First-principles data

Pt2AuZn3 (P4/mmm), (110) surface, 4.0 Å film by r2SCAN+SOC => N(E) within ~0.2 eV of EF 0.413 states/eV per atom
Ga2CuBa (Cmcm, no. 63), (001)-oriented surface, 3.5 Å film by GGA-PBEsol => N(E) within ~0.2 eV of EF 0.908 states/eV per atom